bare Si(100) in the p(2×2) buckled-dimer reconstruction relative to OH-terminated amorphous SiO2 (4.1 groups/nm²), initial uptake of SiH4 with no inhibitor, precursor at 10 Pa
functional: transition-state theory on optB88-vdW//r²SCAN+rVV10 (no better than guessing on published processes)
remark: r2SCAN+rVV10 missed its lab check on sticking probabilities; first steps on ideal surfaces, not a film's selectivity; one patch of a glass that a learned potential made; the limits are for a further step that takes 1 s or no time; the slab has a lower form; this approach missed its lab check on selectivity
lower limit of log10 of the uptake rate on bare Si over that on SiO2 (600 °C): 5.7
upper limit of log10 of the uptake rate on bare Si over that on SiO2 (600 °C): 6.8